First-principles data

* sapphire (Al2O3), Tc atom occupying an Al lattice site, spin state with total moment 2 μB for defect charge +2 and 3 μB for defect charge +1: HSE06 offset ΔQ of the potential energy curve minima for charge states +2 and +1 1.07 amu^½ Å, ΔR_max between charge states +2 and +1 0.12 angstrom